Computed values

When an N dangling bond (backed by two Si) with added H near the interface of SiO2 on Si3N4 (6.0 Å into the amorphous Si3N4 from interface 2) is calculated with HISS (remark: one site in one model; shallow levels aren't counted; a lower structure may be missing), the charge state stable throughout the band gap of amorphous Si$_{3}$N$_{4}$ is 0.00 e.